Calculated properties

We ran r²SCAN on KTeS3 in #2 and found that its density is 2.92 g/cm³, its energy above competing phases is 23 meV/atom and its cohesive energy is 2.91 eV/atom.

When Sm2Mn2O7 in Fd-3m is calculated with r²SCAN, the density is 6.84 g/cm³ and the energy above competing phases is -20 meV/atom.

We ran r²SCAN on cadmium chromate (CdCrO4) in #88 and found that its density is 5.38 g/cm³, its energy above competing phases is 33 meV/atom and its cohesive energy is 4.31 eV/atom. Experiment gives CdCrO4 (phase not stated) a density of 4.5 g/cm³.

When Sr5Tl3 in #140 is calculated with GGA-PBEsol, the density is 5.77 g/cm³, the energy above competing phases is 28 meV/atom and the states at Fermi level is 1.12 per eV per atom.